crystal & system & functional & remark & result \\
\hline
InSb (F-43m) with Sn on 1.56% of the In sites (2.3×10²⁰ cm⁻³) & periodic array of neutral dopants, at the undoped r2SCAN+rVV10 lattice, no spin-orbit coupling & TASK on r2SCAN geometries & the same calculation in HSE06 missed its lab check; the sampled k-points may miss some valleys & rise of the absorption edge (undoped host with as many electrons in jellium) 0.956 eV; optical effective mass (undoped host with as many electrons in jellium) 0.175 m_e; unscreened plasma energy (undoped host with as many electrons in jellium) 1.33 eV \\
Ge (Fd-3m) with Zn on 0.781% of the Ge sites (3.4×10²⁰ cm⁻³) & periodic array of neutral dopants, at the undoped r2SCAN lattice, no spin-orbit coupling, conduction band edge taken at L & TASK on r2SCAN geometries & the same calculation in HSE06 missed its lab check & rise of the absorption edge 0.537 eV \\
Zn$_{2}$SnO$_{4}$ (P$_{4122}$), with 6.25% of Zn replaced by In (1.5 × 10^21 cm^-3) & dopants: neutral and periodic, site neighbors: 6 O, lattice: undoped r2SCAN, site symmetry: 2, SOC: off & TASK on r2SCAN geometries & the same calculation in HSE06 missed its lab check; another form is close in energy, and other methods may prefer it & rise of the absorption edge (undoped host with as many electrons in rigid bands) 1.284 eV; optical effective mass (undoped host with as many electrons in rigid bands) 0.487 m_e; unscreened plasma energy (undoped host with as many electrons in rigid bands) 2.09 eV \\
Nb_Mg-doped MgZnO$_{2}$ (Pmc21) at 12.5% site fraction, 2.6×10²¹ Nb/cm³ & atomically ordered alloy, neutral dopants on a regular lattice, r2SCAN cell of the dopant-free crystal, SOC off & TASK on r2SCAN geometries & the same calculation in HSE06 missed its lab check & rise of the absorption edge (undoped host with as many electrons in rigid bands) 1.508 eV; optical effective mass (undoped host with as many electrons in rigid bands) 0.599 m_e; unscreened plasma energy (undoped host with as many electrons in rigid bands) 2.47 eV \\
CdTe (space group F-43m) doped with 9.0×10²⁰ cm⁻³ Br occupying 6.25% of the Te sublattice & ordered neutral dopants, r2SCAN+rVV10 lattice parameters of the pristine host, spin-orbit coupling neglected & LAK on r2SCAN geometries & the same calculation in HSE06 missed its lab check & rise of the absorption edge (undoped host with as many electrons in rigid bands) 1.209 eV; optical effective mass (undoped host with as many electrons in rigid bands) 0.363 m_e; unscreened plasma energy (undoped host with as many electrons in rigid bands) 1.85 eV \\
InSb (space group F-43m) doped with 2.3×10²⁰ cm⁻³ S occupying 1.56% of the Sb sublattice & ordered neutral dopants, r2SCAN+rVV10 lattice parameters of the pristine host, spin-orbit coupling neglected & LAK on r2SCAN geometries & the same calculation in HSE06 missed its lab check & rise of the absorption edge (undoped host with as many electrons in rigid bands) 0.809 eV; optical effective mass (undoped host with as many electrons in rigid bands) 0.165 m_e; unscreened plasma energy (undoped host with as many electrons in rigid bands) 1.37 eV \\
CdTe (space group F-43m) doped with 2.3×10²⁰ cm⁻³ N occupying 1.56% of the Te sublattice & ordered neutral dopants, r2SCAN+rVV10 lattice parameters of the pristine host, spin-orbit coupling neglected & TASK on r2SCAN geometries & the same calculation in HSE06 missed its lab check & rise of the absorption edge (undoped host with as many holes in rigid bands) 0.161 eV; optical effective mass (undoped host with as many holes in rigid bands) 0.604 m_e; unscreened plasma energy (undoped host with as many holes in rigid bands) 0.718 eV \\
CdTe (F-43m) with N on 6.25% of the Te sites (9.0×10²⁰ cm⁻³) & periodic array of neutral dopants, at the undoped r2SCAN+rVV10 lattice, no spin-orbit coupling & r²SCAN & the same calculation in HSE06 missed its lab check & rise of the absorption edge (undoped host with as many holes in rigid bands) 0.386 eV; optical effective mass (undoped host with as many holes in rigid bands) 0.637 m_e; unscreened plasma energy (undoped host with as many holes in rigid bands) 1.40 eV \\
P6₃mc phase of ZnO with 1.39% of its zinc atoms replaced by niobium (5.9×10²⁰ cm⁻³) & q = 0 dopants in a periodic supercell, undoped-host r2SCAN lattice parameters, site symmetry C$_{s}$, scalar-relativistic & r²SCAN & the same calculation in HSE06 missed its lab check; another form is close in energy, and other methods may prefer it & rise of the absorption edge (undoped host with as many electrons in rigid bands) 1.353 eV; optical effective mass (undoped host with as many electrons in rigid bands) 0.470 m_e; unscreened plasma energy (undoped host with as many electrons in rigid bands) 1.86 eV \\